Relaxed structures from a DFT study of Ir(CH2CHCH2)(CO)2 adsorbed on Ir(100)

They can include metastable forms and reference structures, such as a clean host or a free molecule. Learned potentials proposed many of the starting structures, and made any amorphous part.

A slab (C5H5Ir81O2), relaxed in rev-vdW-DF2 with the first 48 atoms held:
93
Lattice="10.9144 0 0 0 10.9144 0 0 0 25" pbc="T T F"
Ir 0 0 6
Ir 2.729 0 6
Ir 5.457 0 6
Ir 8.186 0 6
Ir 0 2.729 6
Ir 2.729 2.729 6
Ir 5.457 2.729 6
Ir 8.186 2.729 6
Ir 0 5.457 6
Ir 2.729 5.457 6
Ir 5.457 5.457 6
Ir 8.186 5.457 6
Ir 0 8.186 6
Ir 2.729 8.186 6
Ir 5.457 8.186 6
Ir 8.186 8.186 6
Ir 1.364 1.364 7.929
Ir 4.093 1.364 7.929
Ir 6.822 1.364 7.929
Ir 9.55 1.364 7.929
Ir 1.364 4.093 7.929
Ir 4.093 4.093 7.929
Ir 6.822 4.093 7.929
Ir 9.55 4.093 7.929
Ir 1.364 6.822 7.929
Ir 4.093 6.822 7.929
Ir 6.822 6.822 7.929
Ir 9.55 6.822 7.929
Ir 1.364 9.55 7.929
Ir 4.093 9.55 7.929
Ir 6.822 9.55 7.929
Ir 9.55 9.55 7.929
Ir 0 0 9.859
Ir 2.729 0 9.859
Ir 5.457 0 9.859
Ir 8.186 0 9.859
Ir 0 2.729 9.859
Ir 2.729 2.729 9.859
Ir 5.457 2.729 9.859
Ir 8.186 2.729 9.859
Ir 0 5.457 9.859
Ir 2.729 5.457 9.859
Ir 5.457 5.457 9.859
Ir 8.186 5.457 9.859
Ir 0 8.186 9.859
Ir 2.729 8.186 9.859
Ir 5.457 8.186 9.859
Ir 8.186 8.186 9.859
Ir 1.37 1.381 11.844
Ir 4.101 1.362 11.819
Ir 6.825 1.365 11.804
Ir 9.547 1.364 11.807
Ir 1.378 4.093 11.846
Ir 6.816 4.093 11.812
Ir 9.557 4.094 11.813
Ir 1.358 6.815 11.829
Ir 4.092 6.816 11.821
Ir 6.822 6.821 11.806
Ir 9.548 6.821 11.808
Ir 4.092 9.548 11.822
Ir 6.825 9.546 11.801
Ir 9.549 9.547 11.805
Ir 1.369 9.552 11.824
Ir 4.074 4.08 11.86
Ir 5.479 2.718 13.638
Ir 8.181 2.727 13.631
Ir 5.486 5.459 13.634
Ir 8.181 5.458 13.628
Ir 2.731 8.197 13.629
Ir 5.47 8.191 13.634
Ir 8.184 8.187 13.634
Ir 10.902 8.196 13.634
Ir 5.487 10.906 13.624
Ir 8.187 10.912 13.63
Ir 10.891 10.903 13.629
Ir 10.884 2.72 13.662
Ir 10.861 5.47 13.661
Ir 2.739 10.911 13.667
Ir 2.724 2.66 13.795
Ir 2.781 5.528 13.772
Ir 1.295 4.17 15.585
C 2.839 0.311 15.748
C 2.725 5.669 15.745
C 2.777 1.79 15.9
H 3.79 10.791 16.092
H 3.729 2.236 16.218
H 1.983 10.696 16.189
H 0.714 1.69 16.565
C 1.593 2.35 16.596
O 3.181 6.191 16.7
C 0.089 4.782 16.865
H 1.803 2.653 17.636
O 10.226 5.158 17.635

A slab (C5H5Ir81O2), relaxed in rev-vdW-DF2 with the first 48 atoms held:
93
Lattice="10.9144 0 0 0 10.9144 0 0 0 25" pbc="T T F"
Ir 0 0 6
Ir 2.729 0 6
Ir 5.457 0 6
Ir 8.186 0 6
Ir 0 2.729 6
Ir 2.729 2.729 6
Ir 5.457 2.729 6
Ir 8.186 2.729 6
Ir 0 5.457 6
Ir 2.729 5.457 6
Ir 5.457 5.457 6
Ir 8.186 5.457 6
Ir 0 8.186 6
Ir 2.729 8.186 6
Ir 5.457 8.186 6
Ir 8.186 8.186 6
Ir 1.364 1.364 7.929
Ir 4.093 1.364 7.929
Ir 6.822 1.364 7.929
Ir 9.55 1.364 7.929
Ir 1.364 4.093 7.929
Ir 4.093 4.093 7.929
Ir 6.822 4.093 7.929
Ir 9.55 4.093 7.929
Ir 1.364 6.822 7.929
Ir 4.093 6.822 7.929
Ir 6.822 6.822 7.929
Ir 9.55 6.822 7.929
Ir 1.364 9.55 7.929
Ir 4.093 9.55 7.929
Ir 6.822 9.55 7.929
Ir 9.55 9.55 7.929
Ir 0 0 9.859
Ir 2.729 0 9.859
Ir 5.457 0 9.859
Ir 8.186 0 9.859
Ir 0 2.729 9.859
Ir 2.729 2.729 9.859
Ir 5.457 2.729 9.859
Ir 8.186 2.729 9.859
Ir 0 5.457 9.859
Ir 2.729 5.457 9.859
Ir 5.457 5.457 9.859
Ir 8.186 5.457 9.859
Ir 0 8.186 9.859
Ir 2.729 8.186 9.859
Ir 5.457 8.186 9.859
Ir 8.186 8.186 9.859
Ir 1.367 1.372 11.798
Ir 4.094 1.369 11.806
Ir 6.828 1.353 11.828
Ir 9.545 1.358 11.825
Ir 1.361 4.095 11.811
Ir 4.086 4.085 11.805
Ir 6.816 4.102 11.838
Ir 9.541 4.101 11.831
Ir 1.367 6.82 11.81
Ir 4.108 6.816 11.82
Ir 6.833 6.823 11.832
Ir 9.537 6.835 11.847
Ir 6.825 9.535 11.837
Ir 1.371 9.552 11.804
Ir 4.085 9.558 11.802
Ir 9.566 9.559 11.812
Ir 0.035 0.011 13.627
Ir 2.728 0.004 13.629
Ir 5.427 0.006 13.629
Ir 0.012 2.724 13.639
Ir 2.726 2.728 13.635
Ir 5.443 2.724 13.637
Ir 8.186 2.712 13.635
Ir 0.029 5.457 13.637
Ir 2.727 5.455 13.629
Ir 0.031 8.195 13.626
Ir 2.728 8.189 13.629
Ir 5.433 8.191 13.649
Ir 8.18 0.039 13.697
Ir 5.433 5.461 13.669
Ir 8.205 8.213 13.744
Ir 8.232 5.401 13.768
C 8.346 9.369 15.538
H 8.197 10.539 15.547
Ir 6.733 6.826 15.607
C 8.146 5.305 15.782
H 9.374 9.242 15.907
C 7.329 8.792 16.458
H 6.416 9.365 16.637
O 8.628 4.718 16.683
C 5.359 6.258 16.73
C 7.715 7.757 17.348
O 4.495 5.924 17.422
H 8.765 7.46 17.399
H 7.142 7.591 18.26

A slab (C5H5Ir81O2), relaxed in rev-vdW-DF2 with the first 48 atoms held:
93
Lattice="10.9144 0 0 0 10.9144 0 0 0 25" pbc="T T F"
Ir 0 0 6
Ir 2.729 0 6
Ir 5.457 0 6
Ir 8.186 0 6
Ir 0 2.729 6
Ir 2.729 2.729 6
Ir 5.457 2.729 6
Ir 8.186 2.729 6
Ir 0 5.457 6
Ir 2.729 5.457 6
Ir 5.457 5.457 6
Ir 8.186 5.457 6
Ir 0 8.186 6
Ir 2.729 8.186 6
Ir 5.457 8.186 6
Ir 8.186 8.186 6
Ir 1.364 1.364 7.929
Ir 4.093 1.364 7.929
Ir 6.822 1.364 7.929
Ir 9.55 1.364 7.929
Ir 1.364 4.093 7.929
Ir 4.093 4.093 7.929
Ir 6.822 4.093 7.929
Ir 9.55 4.093 7.929
Ir 1.364 6.822 7.929
Ir 4.093 6.822 7.929
Ir 6.822 6.822 7.929
Ir 9.55 6.822 7.929
Ir 1.364 9.55 7.929
Ir 4.093 9.55 7.929
Ir 6.822 9.55 7.929
Ir 9.55 9.55 7.929
Ir 0 0 9.859
Ir 2.729 0 9.859
Ir 5.457 0 9.859
Ir 8.186 0 9.859
Ir 0 2.729 9.859
Ir 2.729 2.729 9.859
Ir 5.457 2.729 9.859
Ir 8.186 2.729 9.859
Ir 0 5.457 9.859
Ir 2.729 5.457 9.859
Ir 5.457 5.457 9.859
Ir 8.186 5.457 9.859
Ir 0 8.186 9.859
Ir 2.729 8.186 9.859
Ir 5.457 8.186 9.859
Ir 8.186 8.186 9.859
Ir 1.361 1.368 11.816
Ir 4.097 1.357 11.825
Ir 6.837 1.378 11.796
Ir 9.555 1.366 11.806
Ir 1.369 4.091 11.826
Ir 4.087 4.098 11.832
Ir 6.819 4.098 11.809
Ir 9.55 4.086 11.799
Ir 1.353 6.809 11.813
Ir 6.812 6.832 11.824
Ir 9.543 6.82 11.802
Ir 1.386 9.543 11.841
Ir 4.096 9.54 11.835
Ir 6.818 9.56 11.827
Ir 9.553 9.554 11.811
Ir 4.076 6.835 11.856
Ir 8.197 0.015 13.631
Ir 10.908 0.005 13.634
Ir 2.728 2.716 13.642
Ir 5.468 2.73 13.631
Ir 8.19 2.732 13.633
Ir 10.911 2.728 13.635
Ir 5.479 5.436 13.634
Ir 10.886 5.444 13.625
Ir 8.194 5.451 13.632
Ir 8.212 8.188 13.628
Ir 10.887 8.185 13.622
Ir 2.731 0.017 13.67
Ir 5.48 0.035 13.655
Ir 2.718 5.462 13.69
Ir 5.524 8.165 13.749
Ir 2.666 8.151 13.759
Ir 4.025 9.602 15.58
C 2.701 5.983 15.753
H 1.141 7.486 15.816
C 5.668 8.418 15.758
C 2.242 7.393 15.851
H 2.001 5.264 16.208
H 3.717 5.837 16.151
O 6.35 8.055 16.652
C 2.865 8.315 16.823
C 4.321 10.848 16.931
H 2.135 8.954 17.336
H 3.539 7.828 17.541
O 4.492 0.734 17.75

A slab (C5H5Ir81O2), relaxed in rev-vdW-DF2 with the first 48 atoms held:
93
Lattice="10.9144 0 0 0 10.9144 0 0 0 25" pbc="T T F"
Ir 0 0 6
Ir 2.729 0 6
Ir 5.457 0 6
Ir 8.186 0 6
Ir 0 2.729 6
Ir 2.729 2.729 6
Ir 5.457 2.729 6
Ir 8.186 2.729 6
Ir 0 5.457 6
Ir 2.729 5.457 6
Ir 5.457 5.457 6
Ir 8.186 5.457 6
Ir 0 8.186 6
Ir 2.729 8.186 6
Ir 5.457 8.186 6
Ir 8.186 8.186 6
Ir 1.364 1.364 7.929
Ir 4.093 1.364 7.929
Ir 6.822 1.364 7.929
Ir 9.55 1.364 7.929
Ir 1.364 4.093 7.929
Ir 4.093 4.093 7.929
Ir 6.822 4.093 7.929
Ir 9.55 4.093 7.929
Ir 1.364 6.822 7.929
Ir 4.093 6.822 7.929
Ir 6.822 6.822 7.929
Ir 9.55 6.822 7.929
Ir 1.364 9.55 7.929
Ir 4.093 9.55 7.929
Ir 6.822 9.55 7.929
Ir 9.55 9.55 7.929
Ir 0 0 9.859
Ir 2.729 0 9.859
Ir 5.457 0 9.859
Ir 8.186 0 9.859
Ir 0 2.729 9.859
Ir 2.729 2.729 9.859
Ir 5.457 2.729 9.859
Ir 8.186 2.729 9.859
Ir 0 5.457 9.859
Ir 2.729 5.457 9.859
Ir 5.457 5.457 9.859
Ir 8.186 5.457 9.859
Ir 0 8.186 9.859
Ir 2.729 8.186 9.859
Ir 5.457 8.186 9.859
Ir 8.186 8.186 9.859
Ir 1.365 1.369 11.823
Ir 4.094 1.363 11.823
Ir 6.819 1.372 11.809
Ir 1.361 4.096 11.809
Ir 4.098 4.096 11.804
Ir 6.824 4.094 11.81
Ir 9.549 4.093 11.815
Ir 1.371 6.815 11.803
Ir 4.094 6.825 11.812
Ir 6.811 6.809 11.8
Ir 9.55 6.833 11.823
Ir 4.089 9.554 11.832
Ir 6.832 9.551 11.825
Ir 9.558 9.559 11.836
Ir 9.559 1.345 11.852
Ir 1.346 9.551 11.857
Ir 5.472 0.005 13.634
Ir 5.46 2.734 13.636
Ir 8.182 2.736 13.635
Ir 0.003 2.755 13.636
Ir 2.737 2.76 13.623
Ir 0.002 5.462 13.633
Ir 2.731 5.459 13.634
Ir 5.456 5.455 13.636
Ir 8.182 5.451 13.631
Ir 2.73 8.161 13.636
Ir 5.454 8.18 13.632
Ir 8.163 8.159 13.643
Ir 2.74 0.016 13.67
Ir 8.158 0.014 13.678
Ir 10.903 8.168 13.69
Ir 0.059 0.016 13.8
Ir 9.457 9.505 15.58
C 2.417 0.208 15.745
C 0.937 0.178 15.878
H 0.505 1.152 16.149
H 2.87 1.157 16.067
H 2.925 10.268 16.215
C 9.163 7.977 16.642
H 1.005 9.066 16.613
C 0.359 9.954 16.632
C 8.455 10.738 16.596
O 7.857 0.538 17.281
O 8.978 7.052 17.305
H 0.101 10.217 17.668

A slab (C5H5Ir81O2), relaxed in rev-vdW-DF2 with the first 48 atoms held:
93
Lattice="10.9144 0 0 0 10.9144 0 0 0 25" pbc="T T F"
Ir 0 0 6
Ir 2.729 0 6
Ir 5.457 0 6
Ir 8.186 0 6
Ir 0 2.729 6
Ir 2.729 2.729 6
Ir 5.457 2.729 6
Ir 8.186 2.729 6
Ir 0 5.457 6
Ir 2.729 5.457 6
Ir 5.457 5.457 6
Ir 8.186 5.457 6
Ir 0 8.186 6
Ir 2.729 8.186 6
Ir 5.457 8.186 6
Ir 8.186 8.186 6
Ir 1.364 1.364 7.929
Ir 4.093 1.364 7.929
Ir 6.822 1.364 7.929
Ir 9.55 1.364 7.929
Ir 1.364 4.093 7.929
Ir 4.093 4.093 7.929
Ir 6.822 4.093 7.929
Ir 9.55 4.093 7.929
Ir 1.364 6.822 7.929
Ir 4.093 6.822 7.929
Ir 6.822 6.822 7.929
Ir 9.55 6.822 7.929
Ir 1.364 9.55 7.929
Ir 4.093 9.55 7.929
Ir 6.822 9.55 7.929
Ir 9.55 9.55 7.929
Ir 0 0 9.859
Ir 2.729 0 9.859
Ir 5.457 0 9.859
Ir 8.186 0 9.859
Ir 0 2.729 9.859
Ir 2.729 2.729 9.859
Ir 5.457 2.729 9.859
Ir 8.186 2.729 9.859
Ir 0 5.457 9.859
Ir 2.729 5.457 9.859
Ir 5.457 5.457 9.859
Ir 8.186 5.457 9.859
Ir 0 8.186 9.859
Ir 2.729 8.186 9.859
Ir 5.457 8.186 9.859
Ir 8.186 8.186 9.859
Ir 1.372 1.361 11.801
Ir 4.095 1.363 11.812
Ir 6.821 1.367 11.817
Ir 9.551 1.36 11.806
Ir 1.362 4.099 11.83
Ir 4.084 4.085 11.81
Ir 6.823 4.113 11.844
Ir 9.558 4.086 11.823
Ir 1.362 6.814 11.836
Ir 4.102 6.817 11.833
Ir 6.822 6.822 11.823
Ir 9.536 6.816 11.848
Ir 1.365 9.544 11.813
Ir 6.818 9.54 11.824
Ir 4.081 9.561 11.803
Ir 9.556 9.553 11.804
Ir 0.004 0.001 13.633
Ir 2.727 0.001 13.636
Ir 5.454 0.006 13.635
Ir 0.019 2.697 13.625
Ir 2.73 2.724 13.636
Ir 5.446 2.724 13.637
Ir 8.18 2.689 13.632
Ir 2.741 5.452 13.647
Ir 0.005 8.205 13.635
Ir 2.727 8.192 13.634
Ir 5.442 8.2 13.648
Ir 8.19 10.908 13.631
Ir 8.206 5.416 13.742
Ir 10.903 5.447 13.698
Ir 5.447 5.46 13.688
Ir 8.193 8.215 13.676
Ir 6.814 6.883 15.591
H 8.877 3.685 15.675
C 8.884 4.802 15.737
C 10.279 5.332 15.74
H 0.096 4.662 16.22
H 10.341 6.346 16.163
C 7.705 8.226 16.558
C 7.862 5.307 16.68
C 5.285 6.663 16.666
H 7.115 4.544 16.925
O 8.194 9.043 17.215
O 4.348 6.565 17.333
H 8.283 5.755 17.59
